DFT results

According to DFT (LDA), ordered W0.5Mo0.5S1.5Te0.5 (P2_1/m, #11) has a hole effective mass (harmonic mean over directions) of 1.050 m₀.
At the DFT-r2SCAN level, GaAlN2 (P3m1) shows a hole effective mass (harmonic mean over directions) of 0.701 m₀.
At the DFT-PBEsol level, Li2MnCl4 (Fmmm, #69) (biaxial ε_∥ = +1.5%, (001) plane) (remark: doubtful) shows a hole effective mass (harmonic mean over directions) of 3.266 m₀.
According to DFT-PBEsol, LiCuIn2Se4 (I-4, #82) (-1.5% (001) biaxial strain, out-of-plane dimension fixed) has a hole effective mass (harmonic mean over directions) of 0.213 m₀, an energy relative to the unstrained structure of 4.086 meV/atom and a ⟨σ_∥⟩ (tension positive) of -1.592 GPa.
According to rVV10, InScAl2N4 (P3m1) (+2% biaxial strain in the (10-10) plane) has a hole effective mass (harmonic mean over directions) of 0.755 m₀, an energy relative to the unstrained structure of 8.924 meV/atom and a ⟨σ_∥⟩ (tension positive) of 5.397 GPa.
According to DFT (LDA), ZnSnO2 (P4mm) has a hole effective mass (harmonic mean over directions) of 0.809 m₀.
According to DFT-r2SCAN, Cs2NaAlCl6 (Fm-3m, #225) (remark: doubtful) has a hole effective mass (harmonic mean over directions) of 1.682 m₀.
At the DFT (LDA) level, Mg2CdSnO4 (P4mm) (remark: doubtful: the gap is so narrow that the bands may be inverted) shows a hole effective mass (harmonic mean over directions) of 1.405 m₀.